First-principles data

[hybrid DFT (HSE06)] 4H-SiC, Ir interstitial defect, 4H, q = +2, S = 1/2, approx. Cs point group (remark: this charge is never the stable one; sensitive to the k-mesh): total net spin on carbon atoms = 0.27 electrons, total net spin on iridium atoms = 0.47 electrons, total net spin on silicon atoms = 0.26 electrons